Simulation summary

- Ca₂NI (P6₃/mmc), substitutional strontium impurity at the calcium site, on 1 of 16 sublattice sites: r2SCAN+D3(BJ)-ATM energy of substitution 0.28 eV
- L12 TaIr₃ (Pm3̄m), substitutional cadmium impurity at the tantalum site, on 1 of 8 sublattice sites: r2SCAN+SOC (remark: doubtful) energy of substitution 3.54 eV
- L12 CoPt₃, substitutional tantalum impurity at the cobalt site, on 1 of 8 sublattice sites: AM05 (remark: doubtful: it includes the strain energy of another functional's geometry) energy of substitution -2.61 eV
- Mg₉Si₅ (P6₃/m), substitutional aluminum impurity at the silicon site (site 2 of 3), on 1 of 10 sublattice sites: AM05 (remark: doubtful: it includes the strain energy of another functional's geometry) energy of substitution 0.71 eV